Calculations on a Zn atom (bonded to 4 O; 3.24 Å from the defect) at interstitial H (charge -1; as H on metal; nearest metals In at 1.7 Å, Zn at 3.2 Å, Ga at 3.4 Å, Ga at 3.7 Å and Zn at 3.8 Å) in a-InGaZnO₄ at a low density of 4.75 g/cm³ with LAK on r2SCAN geometries (remark: such values missed their lab check; a learned potential made the glass; usually not the lowest form at this charge) yield an electric quadrupole interaction constant C_Q(⁶⁷Zn) of 31.9 MHz.